Calculations on Si on C's site near the interface of SiO2 on 4H-SiC(1-100) (1.9 Å into the 4H-SiC from interface 1, at a site bonded to 4 Si) with HISS (remark: one site in one model; shallow levels aren't counted) yield a stable charge with the Fermi level at the VBM of 4H-SiC of 1 e and a stable charge with the Fermi level at the CBM of 4H-SiC of 0.00 e.